DFT (LDA) predicts that BHf4O3 (Pm-3m) (lattice parameters set to Hf4BN3 values) has a calculated band gap of 0.00 eV.

SevenNet-l3i5 (machine-learned potential) predicts that Ag2BiAsSe4 (Imma) has a softest optical mode frequency at q = 0 (negative if unstable) of -108.0 cm⁻¹.

DFT-r2SCAN gives ordered In4.5Ga0.5Pb (P4/mmm) (biaxially strained by +1% in the (010) plane) a length of lattice vector c of 12.59 Å, a ρ of 7.767 g/cm3 and a mean nearest-neighbor separation of 3.243 Å.

HSE06+D3(BJ) predicts that C7H8Se (P2_1) (at 1 GPa) has a calculated min. direct gap of 4.064 eV.

EAM (force field) gives Pt5Au (P-62m) (on the lattice of Pt5Cu) an elastic stiffness c44 of 51.47 GPa, a Poisson's ratio ν_H in the Hill approximation of 0.400, a longitudinal sound velocity v_l (polycrystalline) of 4.319 km s⁻¹, a S-wave velocity of the polycrystalline material of 1.766 km s⁻¹ and a Debye temperature Θ_D from the average sound velocity of 244.4 K.

HSE06@PBE predicts that O3Y2 (Pbcn) has a calculated min. direct gap of 6.171 eV. Measurements on O3Y2 (Ia-3) find a band gap of 5.6 eV (approximate).

DFT-HSE06 predicts that Au2CdSiTe4 (I-42m) has a calculated band gap of 0.37 eV.

DFT-HSE06 predicts that AgAlScSn (Pmmm) has a volume per atom of 19.5 Å^3/atom.

PET-OMat-S (machine-learned potential) gives Mn2Ga3 (P-3m1) (-3.6% biaxial strain in the (0001) plane) an E_strain of 28.54 meV/atom and a mean biaxial stress (tension positive) of -8.525 GPa.

DFT-PBEsol predicts that NbS4Ti (C2/m) has a formation energy of -1.06 eV/atom.

AM05 predicts that Ni3Ag6In2 (C2/m) has a density of electronic states g(E) within roughly 0.4 eV on either side of the Fermi level of 0.574 states/eV per atom.

DFT-HSE06 gives AgKO2 (C2/c) a min. NN distance for Ag of 1.988 Å.

DFT-PBEsol gives PbPu (Cmmm) a Poisson's ratio ν_H in the Hill approximation of 0.315, a longitudinal sound velocity v_l (polycrystalline) of 2.652 km s⁻¹, a S-wave velocity of the polycrystalline material of 1.377 km s⁻¹ and a Debye temperature Θ_D from the average sound velocity of 154.0 K.

HISS predicts that NaCrHfTe4 (Cm) (spins alternating (110) planes) (remark: doubtful: it includes the strain energy of another functional's geometry) has an E − E(FM start) of 22.12 meV per Cr atom.

DFT-HSE06 predicts that Al2LiNaSe4 (Pmm2) has a configurational energy (I-42m ordering taken as zero) of -1.686 meV/atom.

r2SCAN+D3(BJ) gives Nb2S5Se3W2 (P3m1) (at 3 GPa) a density of electronic states g(E) within roughly 0.4 eV on either side of the Fermi level of 0.428 states/eV per atom.

DFT (LDA) predicts that Nb5Ta4Co (P4/mmm) has a density of electronic states g(E) within roughly 0.2 eV on either side of the Fermi level of 1.235 states/eV per atom.

r2SCAN50 predicts that Ca2CdSe4Zn (Fmm2) has a median photon energy of the optical transitions of 8.854 eV.

HSE06+BSE predicts that AsBeCaH (P3m1) has an index of refraction at 589 nm (excitons included) of 3.418.

WC gives RuScSn5 (P4/mmm) a density of electronic states g(E) within roughly 0.2 eV on either side of the Fermi level of 0.524 states/eV per atom.

optB88-vdW+SOC predicts that L12 Fe3Ga (-1% axial strain in the [110] direction) has a total magnetic moment per atom of 1.71 Bohr magnetons per atom.

BLYP+D3(BJ) predicts that C2F4 (P2_1/c) (at 2 GPa) has a calculated min. direct gap of 4.838 eV.

AM05 predicts that AuFePd2 (P4/mmm) (120° spin spiral) has a density of electronic states g(E) within roughly 0.4 eV on either side of the Fermi level of 0.818 states/eV per atom, a largest local spin magnetic moment μ_spin of 3.079 μ_B and an energy relative to the FM-initialized state of 86.45 meV per Fe atom.

PET-OMat-S (machine-learned potential) gives Sc4ZnAuAg6 (I4mm) an incompressibility of 88 GPa.